With r²SCAN, we obtain for HfSnO4 (space group No. 65) a lattice thermal conductivity in its best direction at 300 K by the Boltzmann equation in r2SCAN of 46.77 W/(m K) and a rise in the lattice thermal conductivity in r2SCAN at 300 K with one isotope of each element of 1.89 %. Calculations on BaCaMgP2 (space group No. 36) with TASK yield a calculated excess of the least direct gap over the band gap in TASK of 0.22 eV. With r2SCAN+U, we obtain for La2MgMnO6 (space group No. 14) (remark: with a line 91% as strong at 580 cm⁻¹) a frequency of the strongest infrared line of 379 cm⁻¹. With r²SCAN, we obtain for the (211) surface of TaNi4Al3 (space group Im-3m) (no spin) a work function of 4.59 eV. With r2SCAN+U, we obtain for LaCrSbO6 (space group Cc) a volume of 13.3 Å³ per atom. With r²SCAN, we obtain for LiCa3Ga3 (space group No. 12) a net moment of 0.00 μB per atom. With r²SCAN, we obtain for Sc5SiSe5 (space group C2/m) a contrast of the reflectance between polarisations at 555 nm of 4 points. Calculations on paraelectric LiTaO3 with B3LYP yield a calculated band gap of 5.05 eV. Experiment gives LiTaO3 (R3c) a band gap of 4.7 eV. With r²SCAN, we obtain for PtVO4 (space group I41md) a net moment of 0.00 μB per atom. Calculations on Ho3Fe4Ge4 (space group No. 71) with r²SCAN yield a density of 8.74 g/cm³, an energy above competing phases of 38 meV/atom and a states at Fermi level of 0.53 per eV per atom. Calculations on GeO2 (space group No. 205) with r2SCAN+rVV10 yield a shear modulus of 174 GPa and a Young's modulus of 435 GPa. Experimentally, GeO2 (amorphous, vitreous) has a shear modulus of 18.1 GPa (298 K) and a Young's modulus of 43.3 GPa (298 K). With r²SCAN, we obtain for Co2RuGa (space group Fm-3m) a largest atomic moment of 1.71 μB, a magnetisation of 1.14 T, a size of the spin polarisation at Fermi level of 46 % and a lead of parallel spins over the best other order of 127 meV per magnetic atom. With r²SCAN, we obtain for BiAl(BO3)2 (space group R-3) a bulk modulus of 172 GPa. With r²SCAN, we obtain for ScS2 (space group No. 12) a density of 2.83 g/cm³, an energy above competing phases of 74 meV/atom and a cohesive energy of 5.05 eV/atom. With r²SCAN, we obtain for Ag2CdGeSe4 (space group No. 33) a net moment of 0.00 μB per atom. With HSE, we obtain for O'3-NaNiO2 (space group No. 12) a calculated band gap of 2.43 eV. Calculations on Zn2VO4 (space group No. 74) with r2SCAN+U yield a lowest optical vibration of 87 cm⁻¹. With r²SCAN, we obtain for SrCaTiNbO6 (space group No. 216) an energy of formation of -3.24 eV per atom. With r²SCAN, we obtain for the (210) surface of Mo3Co2N (space group No. 213) a surface energy of 2.87 J/m². With r2SCAN+rVV10, we obtain for Sc4Ru3Ga (space group No. 166) a volume of 16.6 Å³ per atom. With r²SCAN, we obtain for KCuS (space group Pnma) an electronic permittivity by r2SCAN of 3.69. With r²SCAN, we obtain for Mg2Rh3P (space group No. 213) an energy of formation of -0.72 eV per atom. With r²SCAN, we obtain for LaMgNi2Ge2 (space group No. 164) an energy of formation of -0.62 eV per atom. Calculations on K2NaGaAs2 (space group No. 72) with r2SCANh yield an electronic permittivity of 6.18, a lowest optical vibration at Γ of 77 cm⁻¹ and a highest vibration at Γ, with the longitudinal shift of 236 cm⁻¹. Calculations on MnAl2O4 spinel (space group Fd-3m) with r2SCAN+U (remark: without scattering by spins) yield a lattice thermal conductivity along a at 300 K by the Boltzmann equation in r2SCAN+U of 18.79 W/(m K), a lattice thermal conductivity along b at 300 K by the Boltzmann equation in r2SCAN+U of 18.79 W/(m K), a lattice thermal conductivity along c at 300 K by the Boltzmann equation in r2SCAN+U of 18.79 W/(m K), a lattice thermal conductivity in its best direction at 300 K by the Boltzmann equation in r2SCAN+U of 18.79 W/(m K) and a mean lattice thermal conductivity with one isotope of each element at 300 K by the Boltzmann equation in r2SCAN+U of 18.81 W/(m K). Calculations on LiLu4Ge4 (space group Pnma) with r²SCAN yield a shear modulus of 52 GPa and a Young's modulus of 129 GPa. With optB86b-vdW, we obtain for rhombohedral AgSbTe2 a density of 7.20 g/cm³, an energy above competing phases of 5 meV/atom and a states at Fermi level of 0.29 per eV per atom. Measurements on AgSbTe2 (Fm-3m) find a density of 7.12 g/cm³ (composition may be Ag19Sb29Te52). With HSE, we obtain for AgZn(SeO4)2 (space group No. 12) a calculated band gap of 1.82 eV. Calculations on ZrTa2C3 (space group P-3m1) with phonons alone in r2SCAN, at 300 K yield a mean free path of electrons at 300 K in r2SCAN of 5.3 nm. With MPB, on r2SCAN with the gap of HSE06, we obtain for Ge7Si25 (space group No. 1) (remark: the shortest wavelength that was tried) a shortest wavelength at which a waveguide's dispersion is anomalous of 1276 nm. With r²SCAN, we obtain for MgCdZn2S4 (space group I-4) an electronic permittivity by r2SCAN of 4.97. With r2SCAN+rVV10, we obtain for CdBeS2 (space group No. 122) a density of 4.09 g/cm³, an energy above competing phases of 28 meV/atom and a cohesive energy of 3.82 eV/atom.